First-principles data

[r2SCAN] SrRhSi6 (P4/mmm), on the lattice of SrRhAl6: calculated energy band gap = 0.0 eV